Formula, Space group, System, Theory, Remark, Result
MgO, -, "La_Mg center, net charge +1 e", DFT (PBEsol), -, direction-independent on-site spring constant k of lanthanum 22.5 eV/Å²
AlAs, -, "La_Al center, neutral charge state", DFT (PBEsol), "its small supercell probably lowers the symmetry; from a small supercell, whose images affect the defect strongly", direction-independent on-site spring constant k of lanthanum 8.7 eV/Å²
ZnInGaO4, R3m, "La_In center, modeled as ordered, uncharged defect", r2SCAN meta-GGA, -, on-site spring constant k_min of lanthanum in the most compliant direction 7.5 eV/Å²; intermediate principal on-site spring constant k_mid of lanthanum 17.7 eV/Å²; maximum principal value of the onsite force-constant tensor Φii of the lanthanum atom 17.7 eV/Å²
ZnO, -, "La_Zn center, net charge +1 e", HSE06 hybrid DFT, -, on-site spring constant k_min of lanthanum in the most compliant direction 14.1 eV/Å²; intermediate principal on-site spring constant k_mid of lanthanum 16.7 eV/Å²; maximum principal value of the onsite force-constant tensor Φii of the lanthanum atom 16.7 eV/Å²
beta-SiC, -, "La_C center, defect charge +3, La relaxes away from the ideal site", r2SCAN meta-GGA, -, on-site spring constant k_min of lanthanum in the most compliant direction 8.9 eV/Å²; intermediate principal on-site spring constant k_mid of lanthanum 22.0 eV/Å²; maximum principal value of the onsite force-constant tensor Φii of the lanthanum atom 30.3 eV/Å²
GaAs, -, "La_Ga center, charge-neutral defect, La displaced from the lattice site after relaxation", r2SCAN meta-GGA, "rough, as an atom is too loosely held to be harmonic", on-site spring constant k_min of lanthanum in the most compliant direction 2.7 eV/Å²; intermediate principal on-site spring constant k_mid of lanthanum 12.9 eV/Å²; maximum principal value of the onsite force-constant tensor Φii of the lanthanum atom 12.9 eV/Å²
monoclinic HfO2, P21/c, "La_Hf center, net charge -1 e", HSE06 hybrid DFT, -, on-site spring constant k_min of lanthanum in the most compliant direction 17.6 eV/Å²; intermediate principal on-site spring constant k_mid of lanthanum 22.3 eV/Å²; maximum principal value of the onsite force-constant tensor Φii of the lanthanum atom 25.4 eV/Å²
C, Fd-3m, "La_C center, net charge +1 e", DFT (PBEsol), "from a small supercell, whose images affect the defect strongly", on-site spring constant k_min of lanthanum in the most compliant direction 31.1 eV/Å²; intermediate principal on-site spring constant k_mid of lanthanum 31.1 eV/Å²; maximum principal value of the onsite force-constant tensor Φii of the lanthanum atom 73.7 eV/Å²